crystal  space group  case  functional  longest Nd bond length in the first coordination shell [Å]  strain perpendicular to the (001) plane [%]
neodymium gallate (NdGaO3)  Pnma  +1% (001) biaxial strain  PBEsol  2.695  -0.940